{"formula": "a-InGaZnO (In:Ga:Zn = 3:1:2)", "case": "O atom (of a hydroxyl; neighbours Zn at 2.09 Å (which has 4 O), In at 2.20 Å (5 O), In at 2.33 Å (6 O); H at 0.984 Å; 0.98 Å from the defect) at interstitial H (charge -1; as a hydroxyl; nearest metals Zn at 2.3 Å, Zn at 2.5 Å, In at 2.8 Å, In at 2.8 Å and Zn at 2.9 Å)", "xc": "r²SCAN", "remark": "not checked against measurements; a learned potential made the glass; it may ionize in a larger cell; metals trap two of the electrons, and in HSE06 such forms are almost never as stable as charge +1; without the cell's charged background, about 0.2 eV higher per unit of positive charge; with the core hole its sign may differ", "initial-state O 1s binding-energy shift (relative to its element's mean in the defect-free film) [eV]": 1.42, "initial-state O 1s binding-energy shift (relative to the same atom without the defect) [eV]": 0.95}
{"formula": "gas-phase reaction [InH2(vinyl)]2 → 2 InH2(vinyl)", "xc": "CCSD(T)//PBE0-D3(BJ)", "remark": "not checked against measurements", "dissociation enthalpy at 298 K [kJ/mol]": 88.7}
{"formula": "amorphous Ga2O3 (a-Ga2O3)", "case": "Ga atom (bonded to 5 O; to 4 O without the defect; 3.09 Å from the defect) at an O vacancy (charge +2; the missing O was bonded to 3 Ga; nearest metals Ga at 1.9 Å, Ga at 2.1 Å, Ga at 2.3 Å, Ga at 3.0 Å and Ga at 3.1 Å)", "xc": "HSE06 on r²SCAN geometries", "remark": "such values missed their lab check; a learned potential made the glass; includes a lasting rearrangement of the glass; the sign means little, as η is near 1", "quadrupole coupling C_Q of ⁷¹Ga [MHz]": 13.4}
{"formula": "Rh", "sg": "Fm-3m", "case": "Ga on Rh's site at the 1/2⟨110⟩ 60° dislocation, Burgers vector 1/2⟨110⟩, line along ⟨110⟩, glide plane (111), one defect per 8.0 Å of line", "xc": "PBEsol", "distance from Ga to its nearest atom (at the core) [Å]": 2.51, "Löwdin charge of Ga (at the core) [e]": -0.70, "distance of its best site from the core's centre [Å]": 3.0, "excess Voronoi volume of its best site in the clean core [%]": -2.5}
{"formula": "a-InGaZnO (In:Ga:Zn = 1:1:2)", "case": "O atom (bonded to 2 In, 1 Ga and 1 Zn; 3.28 Å from the defect) at interstitial H (charge -1; as H on metal; nearest metals Zn at 1.7 Å, In at 1.9 Å, Zn at 3.2 Å, Ga at 3.3 Å and Ga at 3.3 Å)", "xc": "LAK on r²SCAN geometries", "remark": "such values missed their lab check; a learned potential made the glass; usually not the lowest form at this charge", "quadrupole coupling C_Q of ¹⁷O [MHz]": -3.01}
{"formula": "W(NtBu)2(NMe2)2 adsorbed on bare α-quartz SiO2(0001), closed by siloxane bridges", "case": "coverage 0.70 per nm², intact", "xc": "r²SCAN+rVV10", "net Bader charge on the adsorbate [e]": 0.03, "vacuum level shift on adsorption [eV]": -0.07}
{"formula": "4H-CSi", "case": "Zn replacing Si, 4H polytype, charge +1, spin 3/2, on the hexagonal site of Si, about C3v symmetry, nucleus: Zn with 4 C at 2.06 to 2.08 Å, part of the defect, 2.06 Å from the atom with the most spin", "xc": "DD-PBE0 on HSE06 geometries", "quadrupole coupling eQVzz/h of ⁶⁷Zn [MHz]": 1.30, "net spin on the atom (in its Voronoi cell) [electrons]": 0.220}
{"formula": "*SiFN(CH3)2 → *SiN(CH3)2 + *F on NbSi2(10-12) (Si-terminated)", "xc": "RPBE//rev-vdW-DF2", "remark": "not checked against measurements", "reaction energy (each species adsorbed separately) [eV]": -0.20}
{"formula": "gas-phase conversion of VOCl3 to VO(SiH3)Cl2 via silylation by SiH4 with release of HCl", "xc": "transition-state theory with Eckart tunneling on CCSD(T)//ωB97X-D3(BJ)", "remark": "not checked against measurements; its basis overbinds saddles with such heavy atoms, so the barrier is probably too low", "log10 of the rate constant in cm³ molecule⁻¹ s⁻¹ (100 °C, high-pressure limit)": -34.7, "log10 of the rate constant in cm³ molecule⁻¹ s⁻¹ (200 °C, high-pressure limit)": -30.0, "log10 of the rate constant in cm³ molecule⁻¹ s⁻¹ (300 °C, high-pressure limit)": -26.9, "log10 of the rate constant in cm³ molecule⁻¹ s⁻¹ (400 °C, high-pressure limit)": -24.7}
{"formula": "H3O⁺-assisted cleavage of the Si–N bond of Si(NHSiH3)2F-NHSiH3 (a Si3N4 model cluster) by H3PO4 in water", "case": "3 more waters included explicitly, 1 mol dm⁻³ etchant with its components already associated, proceeds associatively", "xc": "PBE0-D3(BJ)/SMD//B3LYP-D4", "remark": "this method missed its lab check; the change with temperature is unreliable; ωB97M-V's Si-N barriers are far below those from measured etch rates", "log10 of the Eyring rate per bond in s⁻¹ (80 °C, 1 mol/L of preassociated etchant)": 8.1, "log10 of the Eyring rate per bond in s⁻¹ (160 °C, 1 mol/L of preassociated etchant)": 7.2}
{"formula": "gas-phase dissociative electron attachment e⁻ + PH2(OiPr) → PH(OiPr)⁻ + H", "xc": "PBE0-D3(BJ)//ωB97X-D3(BJ)", "remark": "not checked against measurements", "thermochemical threshold energy at 0 K [eV]": 2.39}
{"formula": "reaction ZrBr2(g) → ZrBr(g) + Br(g)", "xc": "r²SCAN-D4//ωB97X-D3(BJ)", "remark": "not checked against measurements; a ground state's spin is unsure", "bond dissociation energy at 0 K [eV]": 4.64}
{"formula": "wz-GaN with a cation-site Sb concentration of 25%", "case": "fully relaxed, single Ga36Sb12N48 SQS, single domain", "xc": "r²SCAN+rVV10", "remark": "this method missed its lab check", "piezoelectric constant d31 [pm/V]": 1.9, "piezoelectric constant d15 [pm/V]": -4.7}
{"formula": "amorphous InGaZnO4 (a-InGaZnO4)", "case": "In atom (neighbours O at 2.08, 2.22, 2.23 and 2.36 Å; H at 1.72 Å; nearest metal Zn at 2.93 Å; 1.72 Å from the defect) at an O vacancy holding two H (charge 0; as two H on metals; the missing O was bonded to 1 In and 2 Ga; nearest metals Ga at 2.0 Å, Ga at 2.0 Å, In at 2.4 Å, Zn at 2.9 Å and Zn at 3.0 Å)", "xc": "LAK on r²SCAN geometries", "remark": "such values missed their lab check, which had only other elements; a learned potential made the glass", "quadrupole coupling C_Q of ¹¹⁵In [MHz]": -426, "field-gradient asymmetry η": 0.28}
{"formula": "diamond cubic Si", "sg": "Fd-3m", "case": "Pt on Si's site, charge -1, spin 1/2, about C1 symmetry", "xc": "PBEsol on HSE06 geometries", "remark": "not the lowest state that a search found; the ground state is unsure", "net spin on all the Pt atoms [electrons]": 0.14, "net spin on all the Si atoms [electrons]": 0.86}
{"formula": "Ir(111) with one fcc-bound O atom per four top-layer Ir atoms (2×2 periodicity)", "case": "S atom (bonded to H and C, and to Ir of the surface; donating an H bond to O) of intact adsorbed BuSH, adsorbed at a surface density of 0.98 × 10¹⁴ per cm²", "xc": "RPBE ΔSCF on r²SCAN+rVV10 geometries", "remark": "not checked against measurements", "core-level S 2p3/2 binding-energy shift (relative to S bonded to H and C in gaseous BuSH, after adding the adsorbate-free surface's work function) [eV]": -0.16}
{"formula": "(CH3)2NNH2 adsorbed on Ru(0001) precovered with 1.3 dmbd per nm²", "case": "1.59 nm² cell, dmbd: 2,3-dimethylbutadiene", "xc": "rev-vdW-DF2", "remark": "this method missed its lab check on clean surfaces", "adsorption energy (negative if bound) [eV]": -1.47}
{"formula": "4H-SiC(1-100) with an overlayer of SiO2", "case": "C atom (bonded to 4 Si at 1.88 to 1.89 Å; 0.3 Å into the 4H-SiC from the interface) in a stack", "xc": "HSE06 ΔSCF", "remark": "atoms' shifts narrowly missed their lab check; one small model of the interface", "core-level C 1s binding-energy shift (relative to the mean line inside the 4H-SiC) [eV]": 0.25}
{"formula": "amorphous Ga-Zn oxide (Ga:Zn = 1:5)", "case": "O atom (bonded to 1 Ga and 3 Zn; 3.46 Å from the defect) at interstitial H (charge -1; as H on metal; nearest metals Zn at 1.6 Å, Zn at 2.7 Å, Zn at 2.8 Å, Zn at 3.0 Å and Zn at 3.2 Å)", "xc": "r²SCAN", "remark": "not checked against measurements; a learned potential made the glass; usually not the lowest form at this charge; includes a lasting rearrangement of the glass; without the cell's charged background, about 0.2 eV higher per unit of positive charge; with the core hole its sign may differ", "initial-state O 1s binding-energy shift (relative to its element's mean in the defect-free film) [eV]": 0.36, "initial-state O 1s binding-energy shift (relative to the same atom without the defect) [eV]": 0.01}
{"formula": "zinc-blende BP", "case": "O replacing P, q = -1, O displaced from the lattice site after relaxation", "xc": "r²SCAN", "displacement of O from the lattice site [Å]": 0.59}
{"formula": "thermal ALD of Ni2Si on Ni-terminated δ-Ni2Si(100) (b < a < c setting) using Ni(CH2CHCH2)2 followed by SiH3Cl", "case": "doses: 10 Pa for 2 s then 100 Pa for 10 s, with 5 s purges", "xc": "a mean-field microkinetic model on r²SCAN+rVV10//rev-vdW-DF2 (worse than guessing on published processes)", "remark": "this model missed its lab check; growth from the precursor alone may be false; the precursor already loosens a ligand as it lands; the model has no sink for the precursor's carbon, so any that stays limits growth; saturation is unsure, as dense layers rebuild the surface; unlimited, CVD-like growth from an endless supply of gas, off the film's composition, with solid C favoured", "net Ni growth per cycle (400 °C) [atoms/nm²]": 24000, "net Si growth per cycle (400 °C) [atoms/nm²]": 47000}
{"formula": "tetragonal BaTiO3", "sg": "P4mm", "case": "Co on Ti's site", "xc": "HSE06", "remark": "the perfect host is probably unstable at 0 K; less sure for a partly filled d or f shell; the host's gap is unsure; this method missed its lab check", "transition level above valence band (+3/-1) [eV]": 0.50, "transition level below conduction band (+3/-1) [eV]": 2.86, "transition level above valence band (-1/-2) [eV]": 1.25, "transition level below conduction band (-1/-2) [eV]": 2.12}
{"formula": "Cl adatom defect in free-standing monolayer GaS", "xc": "r²SCAN+rVV10", "most stable charge with Fermi level in mid gap [e]": 0.00}
{"formula": "missing O atom with 2 H atoms added, near the boundary of amorphous HfO2 on amorphous In2O3", "case": "1.0 Å into the a-HfO2 from interface 1", "xc": "r²SCAN", "remark": "one site in one model; a lower structure may be missing; the passivant doesn't stay bonded at the defect; not checked against measurements", "binding energy (positive if bound) relative to 2 separate atoms of interstitial H 5.4 Å into the amorphous HfO2 (Fermi level at the VBM of amorphous In2O3) [eV]": 0.05, "binding energy (positive if bound) relative to 2 separate atoms of interstitial H 5.4 Å into the amorphous HfO2 (Fermi level at mid-gap of amorphous In2O3) [eV]": 0.05, "binding energy (positive if bound) relative to 2 separate atoms of interstitial H 5.4 Å into the amorphous HfO2 (Fermi level at the CBM of amorphous In2O3) [eV]": 0.05}
{"formula": "surface reaction cyclo[C(CH)CCCHCH]* → CHC(C)CHCHC* on a NiSi2(111) surface terminated by Si", "xc": "harmonic transition-state theory on rev-vdW-DF2", "remark": "this method missed its lab check on barriers; the saddle has no imaginary mode on a rigid slab", "log10 of the forward rate constant in s⁻¹ (200 °C)": -5.4, "log10 of the forward rate constant in s⁻¹ (300 °C)": -2.1, "log10 of the forward rate constant in s⁻¹ (400 °C)": 0.2}
{"formula": "polar Pca2₁ Hf0.5Zr0.5O2 containing Ca on 3.12% of cation sites together with compensating O-site vacancies on 1.56% of O sites", "case": "(111) film, -1% biaxial strain, Zr16Hf15CaO63 SQS cell, homogeneous polarization switching via the tetragonal phase", "xc": "PBEsol", "remark": "the same calculation in r2SCAN+rVV10 missed its lab check; real films switch at far lower fields", "intrinsic coercive field from the path's steepest slope (forward) [MV/cm]": 9.8, "intrinsic coercive field from the path's steepest slope (backward) [MV/cm]": 9.7}
{"formula": "the gas-phase dissociative ionization e⁻ + CHFBrI → CFBrI⁺ + H + 2 e⁻", "xc": "ωB97M-V//ωB97X-D3(BJ)", "thermochemical threshold energy at 0 K [eV]": 11.84}
{"formula": "monoclinic O2Zr", "case": "Sb replacing Zr, charge +1, atom: Zr with 7 O at 2.04 to 2.26 Å, 3.9 Å from the defect", "xc": "r²SCAN", "Bader charge of Zr (ground state) [e]": 2.67, "change in the Bader charge of Zr (from the perfect crystal) [e]": 0.01}
{"formula": "Zn/Si co-substituted wurtzite AlN with cation-site fractions of 25% Zn and 25% Si", "case": "σ = 0, Al24Zn12Si12N48 SQS (one configuration), lowest path found for P reversal of 48 f.u., no constraint on the path", "xc": "HSE06 on r²SCAN+rVV10 geometries", "remark": "not checked against measurements", "switching barrier [meV per formula unit]": 96.7}
{"formula": "anatase TiO2 supercell of 8 formula units with 1 Bi substituting for Ti and 1 F for O", "case": "lowest-energy configuration found, relaxed to zero stress, space group Cm", "xc": "r²SCAN+rVV10", "remark": "not checked against measurements; functionals give different space groups", "share of O in the valence band edge": 0.75, "share of Bi in the valence band edge": 0.18, "share of Ti in the valence band edge": 0.06, "share of Ti in the conduction band edge": 0.98}
{"formula": "single Pt atom on freestanding monolayer 1H-TaS2 with an O_S substitutional defect in the upper face", "case": "relaxed adsorption geometry, approach from above, periodic sheet of 48 atoms", "xc": "rev-vdW-DF2", "work function (on the atom's side) [eV]": 5.81}
{"formula": "phosphosilicate glass with one P to eight Si (modelled as Si32P4O74)", "case": "reaction Si-O + H2O → Si-OH + H-O of one molecule with one Si-O bond, at one 1.62 Å bond picked as typical, with the attacked Si bonded to 4 O, and the leaving O to 2 Si at an angle of 137° to the bond", "xc": "PBE0-D3(BJ) on r²SCAN+rVV10 geometries", "remark": "the glass is a bond-switching model", "calculated gap of the cell at Γ (before the molecule comes) [eV]": 7.85, "calculated gap of the cell at Γ (with the molecule beside it, before it reacts) [eV]": 7.42, "calculated gap of the cell at Γ (at the transition state) [eV]": 7.85, "calculated gap of the cell at Γ (in the product) [eV]": 7.74}